At the PBEsol level, YSc2AlN4 (C2/m) (ε_biax = +1% in the (010) plane) shows a mean atomic volume of 11.6 Å3/atom.